Computed values

compound	space group	case	theory	remark	result
a single Ge adatom on bare α-quartz SiO2(0001), closed by siloxane bridges	-	-	r²SCAN+rVV10	this method missed its lab check on barriers; the search for paths was incomplete; a saddle lies slightly off the traced path	hopping diffusion barrier E_hop along the lowest-barrier direction 0.179 eV; surface migration energy by the hopping mechanism, second easiest direction 0.191 eV
magnesium- and hafnium-codoped wurtzite GaN, with 8.33% and 8.33% of cation sites occupied, respectively	-	biaxially strained (+2%) (0001) film, single Ga₄₀Mg₄Hf₄N₄₈ SQS, coherent polarization reversal through the layered hexagonal phase	HSE06 on r²SCAN+rVV10 geometries	not checked against measurements	polarisation switching barrier 351.7 meV per formula unit
perovskite (BaTiO₃)_8 cell with 1 H inserted interstitially and Sc occupying 1 of the Ti positions	-	minimum-energy configuration among those sampled, fully optimized, P1 symmetry, a ≤ b ≤ c in pseudocubic notation	DFT (LDA)	not checked against measurements	unit-cell edge length a 3.948 Å; b lattice parameter 3.985 Å; length of lattice vector c 4.007 Å; V/f.u. 63.04 Å³; mean metal–anion–metal bridging angle between octahedra 173.9 °; largest departure of a unit-cell angle from 90° 0.4 °
the gas-phase insertion RuCl2(CO)3 + SiF2 → Ru(SiClF2)Cl(CO)3	-	-	PBE0-D3(BJ)//ωB97X-D3(BJ)	the same calculation in ωB97M-V missed its lab check on transition metals' reaction enthalpies	ΔH_rxn at 298 K -292.8 kJ mol⁻¹
bare GaN(10-10)	-	surface Ga atom (bonded to 3 N, and to O of the adsorbate; level with the adsorbate-free surface's top heavy atom) beside intact adsorbed iPrOH, coverage 1.01 per nm²	HSE06 ΔSCF on r²SCAN+rVV10 geometries	its lab check passed, but had no case like this; at best metastable, as a reacted form is lower	Ga 2p3/2 binding energy shift relative to the substrate peak 0.36 eV
3C-GaP	-	O_P–Te_P, charge +1, spin 1/2, about C1 symmetry, nucleus: Ga with 4 P at 2.36 Å, 3.87 Å from the atom with the most spin, the lower in isotropic coupling's size of 2 such	r²SCAN on HSE06 geometries	this charge is never the stable one; the isotropic part lacks core polarization; in a test radical the isotropic part was over 25% off the all-electron value	isotropic hf interaction constant a of ⁶⁹Ga 107 MHz; b(⁶⁹Ga) (axial hf term, A∥ = a + 2b) 5.23 MHz
the aqueous cleavage of the In-As bond of In(OH)2(H2O)-AsH2 (a cluster model of InAs) by acid hydrolysis with H3O⁺	-	1 further explicit water, etchant at 1 mol/L, hydrolysis	ωB97M-V/SMD//B3LYP-D4	this method missed its lab check; includes the metal's uptake of water; the metal may hold too few waters; with so few waters the separated reactants lie too high, so the etchant seems too reactive	electronic energy change on forming the reactant complex from the isolated reactants -106.0 kJ mol⁻¹; electronic energy of the first transition state relative to the separated reactants (3 H transfers) -0.2 kJ/mol; electronic energy of the intermediate relative to the separated reactants (with the bond whole and no new group other than water on the metal) -63.0 kJ/mol; ΔE_elec of the In–As bond-breaking transition state TS2 vs. separated reactants -41.3 kJ mol⁻¹; ΔE_elec of the product complex vs. separated reactants -44.2 kJ mol⁻¹
Pt	Fm-3m, cubic	Co impurity on the (111) surface, vicinal (332) face without reconstruction, 12.8 Å terraces separated by close-packed B ledges (triangular microfacets), one ledge-attached Co adatom per 8.3 Å of ledge	DFT-PBEsol	-	z − z(unrelaxed step edge) -0.29 Å; signed horizontal distance from the ideal, unrelaxed step edge (downhill positive) 2.08 Å; minimum Co-Pt distance 2.40 Å
aqueous scission of the Si-Si bond in SiHF-Si by HF together with H₃O⁺ on the edge of a 10-atom silicon cage terminated with H, a cluster model of Si (100)	-	3 additional explicit water molecules, 1 M preassociated etchant, associative pathway	ωB97M-V/SMD//B3LYP-D4	this method missed its lab check; the change with temperature is unreliable; B3LYP-D4 and ωB97M-V disagree, so the saddle may be misplaced	ΔG‡(80 °C, largest rise from reactants or any earlier minimum) 110.2 kJ mol⁻¹; log₁₀(k_TST/s⁻¹) per bond (80 °C, [preassociated etchant] = 1 M) -3.4
the reaction Si3H8* → SiH3SiH2SiH2* + H* on Si-terminated tetragonal MoSi2(112) precovered with 6.5 Br per nm²	-	1.24 nm² cell	harmonic transition-state theory on rev-vdW-DF2	this method missed its lab check on clean surfaces' barriers; the layer has a lower arrangement that the search missed; the surface itself rearranges; the layer rearranges into a higher form than its reference, and a lower one may exist	log10 of the reactive sticking coefficient at 300 °C, neglecting site blocking by the layer -10.8
amorphous In₂O₃	-	O atom (bonded to 3 In; to 4 In without the defect; 3.10 Å from the defect) at interstitial H (charge -1; as H on metal; nearest metals In at 2.0 Å, In at 2.1 Å, In at 2.4 Å, In at 2.8 Å and In at 3.3 Å)	DFT-r2SCAN	such values missed their lab check; a learned potential made the glass; usually not the lowest form at this charge	electric quadrupole coupling constant C_Q of the O-17 nucleus 4.93 MHz; EFG asymmetry parameter η 0.17
rutile SnO2	P42/mnm	In on Sn's site next to In on Sn's site, charge 0, spin 1, about Cs symmetry, nucleus: O with 2 Sn at 2.16 to 2.18 Å and 1 In at 2.30 Å, 3.33 Å from the atom with the most spin	DD-PBE0 on HSE06 geometries	-	¹⁷O A_iso -25.2 MHz; ¹⁷O anisotropic hfi parameter (A∥ − a)/2 -65.5 MHz; ¹⁷O quadrupolar coupling constant C_Q -13.6 MHz; site spin magnetisation (Voronoi-cell integration) 0.895 electrons
Ge(110) covered with hydrogen except at the reacting site	-	band of the Ge-H stretch of GeH bonded to three Ge (one mode per cell) beside the reacting site before the step SiH3CH3(g) → SiH2CH3* + H* (at two bonded surface atoms (bare Ge and bare Ge)), A_cell = 1.4 nm²	rev-vdW-DF2	-	harmonic vibrational wavenumber ν̃ 1924 cm-1
baddeleyite-type HfO₂	-	Nb_Hf–Sc_Hf, ground-state structure at each charge state q	DD-r²SCAN	the supercell may bias an open shell's anisotropy; not checked against measurements	formation energy shift per percent of tensile biaxial (001) strain, q = +1, at E_F = E_V 74 meV/%; formation energy change per unit tensile strain under [100] uniaxial stress, q = +1, E_F at the valence band maximum 29 meV/%
interstitial C near the SiO₂/4H-SiC interfaces on both polar faces (model 3)	-	1.3 Å into a-SiO₂ from interface 1 (Si-face 4H-SiC(0001)/SiO₂), coordinated by 1 O and 1 Si in charge state +2, by 1 O and 2 Si in charge state -2	DFT-HSE06	one site in one model	M_tot (spin) for charge state +2 0.00 μB; nearest-neighbor distance of the C atom, to O, charge state +2 1.110 Å; net atomic charge on the C atom from IAO population analysis, charge state +2 0.32 e
amorphous oxide of Ga and Zn in the atomic ratio 1:5	-	O atom (bonded to 4 Zn; 2.86 Å from the defect) at an O vacancy with one H 2.3 Å away (charge -1; as H on metal; the missing O was bonded to 2 Ga and 1 Zn; the metals nearest to the vacant site are Ga at 1.6 Å, Ga at 1.8 Å, Zn at 2.5 Å, Zn at 2.9 Å and Zn at 3.3 Å)	DFT-r2SCAN	not checked against measurements; a learned potential made the glass; metals trap two of the electrons, and in HSE06 such forms are almost never as stable as charge +1; without the cell's charged background, about 0.2 eV higher per unit of positive charge; with the core hole its sign may differ	initial-state O 1s core-level binding energy shift relative to the O average in the defect-free film -0.08 eV; O 1s binding energy shift in the initial-state approximation, relative to the same atom without the defect -0.46 eV
vacant Al site near the interface of Si₃N₄ on both polar faces of Al₀.₂₅Ga₀.₇₅N	-	1.4 Å into the Al₀.₂₅Ga₀.₇₅N from interface 2 (N-face (000-1) Al₀.₂₅Ga₀.₇₅N against Si₃N₄), site bonded to 4 N	DFT-HSE06	one site in one model; a metastable level; includes a wider rearrangement of the stack; a broken-symmetry spin state; this method missed its lab check	position of the vertical +1 → 0 level above the top of the valence band of Al₀.₂₅Ga₀.₇₅N 3.10 eV; E_rel (q: +1 → 0, after the vertical transition) 1.01 eV; position of the vertical 0 → +1 level above the top of the valence band of Al₀.₂₅Ga₀.₇₅N 0.78 eV; E_rel (q: 0 → +1, after the vertical transition) 1.30 eV; mass-weighted displacement ΔQ between charge states +1 and 0 4.7 amu^½ Å
amorphous indium gallium zinc oxide with an atomic ratio of In:Ga:Zn = 1:3:6	-	O atom (bonded to 4 Zn; 2.58 Å from the defect) at an O vacancy holding one H (charge -1; as H on metal; the missing O was bonded to 1 Ga and 3 Zn; nearest metals Zn at 1.5 Å, Ga at 1.7 Å, Zn at 2.0 Å, Zn at 2.3 Å and Ga at 3.4 Å)	DFT-r2SCAN	not checked against measurements; a learned potential made the glass; metals trap two of the electrons, and in HSE06 such forms are almost never as stable as charge +1; without the cell's charged background, about 0.2 eV higher per unit of positive charge; with the core hole its sign may differ	initial-state O 1s core-level binding energy shift relative to the O average in the defect-free film 0.26 eV; O 1s binding energy shift in the initial-state approximation, relative to the same atom without the defect -0.20 eV
Ni-doped Σ13 (431)[-111] symmetric tilt grain boundary of bcc Mo	-	substitutional (Mo replaced), solute loading 3.95 atoms per nm²	r²SCAN + Landauer transport	this method missed its lab check on pure metals' clean boundaries; may not be converged	solute contribution to the specific grain boundary resistance 0.042 fΩ m²; RA 0.853 fΩ m²; 1 − T̄ (T̄ = mean electron transmission probability) 50.2 %; specific Landauer conductance (per unit area) 0.5889 ×10¹⁵ S/m²
substitutionally Ti-doped Zn₂SnO₄ (P₄₁₂₂) (6.25% of Zn sites, 1.5×10²¹ cm⁻³)	-	r2SCAN cell dimensions of the dopant-free crystal, periodic neutral dopants on 6-coordinate sites with O ligands, local point group 2, spin-orbit effects excluded	LAK on r²SCAN geometries	not checked against measurements	Fermi energy measured from the bottom of the conduction band in the dopant-free host with as many added electrons and a uniform neutralizing background 1.366 eV
bixbyite Y₂O₃	-	Zr_Y–Oᵢ, ground-state structure at each charge state q	DFT-HSE06	not checked against measurements	(+/-) transition level above the valence band 1.84 eV; rate of change with pressure of E_T − E_V for the (+1/-1) level 1 meV/GPa; d[E_C − ε(+1/-1)]/dP 28 meV/GPa
bare AlN(10-10) surface	-	Cl atom (in Cl3Si; bonded to Si, and to Al of the surface; Cl-Si 2.24 Å, Cl-surface Al 2.34 Å) of the adsorbed product of the step Si2Cl6 → SiCl3* + SiCl3* (SiCl3 = trichlorosilyl), coverage = 1.08/nm2	r²SCAN ΔSCF on r²SCAN+rVV10 geometries	not checked against measurements; the product may have lower forms	ΔBE(Cl 2p3/2) vs. Cl bonded to Si in Si₂Cl₆(g) -1.66 eV; Cl 2p3/2 BE shift, initial-state part (reference: Cl bonded to Si in gas-phase Si₂Cl₆) -0.16 eV; final-state effect on the Cl 2p3/2 core-electron binding energy shift from Cl bonded to Si in gaseous Si₂Cl₆ -1.50 eV
the aqueous cleavage of the Hf-O bond of Hf(OH)3-OHf(OH)3 (a cluster model of HfO2) by HF2⁻ with NH4⁺	-	3 further explicit waters, etchant at 1 mol/L, its parts already together, a path on which the metal first binds the new group	r²SCAN-D4/SMD//B3LYP-D4	this method missed its lab check; includes the metal's uptake of water; the metal may hold too few waters; forms with a further bridge, which can be much lower, were left out	complexation free energy at 25 °C (reactant complex minus separated reactants) -93.7 kJ mol⁻¹; free-energy difference at 25 °C (first intermediate, with the bond intact and a non-water entering group attached to the metal, minus separated reactants) -160.4 kJ mol⁻¹; G(TS2) − ΣG(isolated reactants) for the Hf–F bond-forming step at 25 °C -119.0 kJ mol⁻¹; ΔG of the second intermediate vs. separated reactants (bond intact, new ligand other than H2O on the metal, 25 °C) -172.7 kJ mol⁻¹; free energy of the third transition state (Hf-O bond breaking) with respect to the isolated reactants at 25 °C -125.8 kJ mol⁻¹; ΔG of the product complex vs. separated reactants (25 °C) -157.5 kJ mol⁻¹
CoCl₂* + H* → CoCl* + HCl* reaction on Co/Si-terminated CoSi(100) predosed to 15.4 H per nm²	-	lateral cell area: 1.17 nm²	optB88-vdW//rev-vdW-DF2	the same calculation in rev-vdW-DF2 missed its lab check on clean surfaces' barriers; the program warned about an electronic state; no saddle, and the path may rise further	peak energy of the proposed pathway relative to the adsorbed products at infinite separation 0.95 eV